SevenNet-l3i5 (machine-learned potential) predicts that CaScAu$_{4}$ (P4/mmm, #123) has a cell volume per atom of 20.2 Å3/atom.